Simulation summary

optB86b-vdW on r2SCAN geometries run on PtAl2 in Fm-3m, Ge in solid solution, chemical potentials bounded by the elemental phases or spontaneous vacancy formation, competing compounds not considered (remark: the same calculation in r2SCAN missed its lab check) finished: Q (V_Al mechanism, equilibrium, Pt-rich, from the most stable site) = 1.96 eV, equilibrium activation energy Q for diffusion via Al vacancies in the Al-rich limit, measured from its lowest-energy site = 4.74 eV
PBEsol on r2SCAN geometries run on AuAl2 in Fm-3m, Re in solid solution, chemical potentials bounded by the elemental phases or spontaneous vacancy formation, competing compounds not considered (remark: the same calculation in r2SCAN missed its lab check; a moment differs between the k-meshes; this route is in doubt) finished: Q (V_Al mechanism, equilibrium, Au-rich, from the most stable site) = 2.43 eV, equilibrium activation energy Q for diffusion via Al vacancies in the Al-rich limit, measured from its lowest-energy site = 5.14 eV
DFT (r2SCAN) run on RhAl in Pm-3m, Nb in solid solution, chemical potentials bounded by the elemental phases or spontaneous vacancy formation, competing compounds not considered (remark: this method missed its lab check) finished: Q (V_Al mechanism, equilibrium, Rh-rich, from the most stable site) = 2.84 eV, equilibrium activation energy Q for diffusion via Al vacancies in the Al-rich limit, measured from its lowest-energy site = 5.45 eV
DFT (r2SCAN) run on NbAl3 in I4/mmm, Si in solid solution, chemical potentials bounded by the elemental phases or spontaneous vacancy formation, competing compounds not considered (remark: this method missed its lab check) finished: Q (V_Al mechanism, equilibrium, Nb-rich, from the most stable site) = 2.71 eV, equilibrium activation energy Q for diffusion via Al vacancies in the Al-rich limit, measured from its lowest-energy site = 3.35 eV
DFT (r2SCAN) run on ScAl in Pm-3m, dissolved K, rich limits set by the pure elements or spontaneous vacancies, ignoring other compounds (remark: this method missed its lab check; this route is in doubt) finished: Q (V_Al mechanism, equilibrium, Sc-rich, from the most stable site) = 3.20 eV, equilibrium activation energy Q for diffusion via Al vacancies in the Al-rich limit, measured from its lowest-energy site = 6.16 eV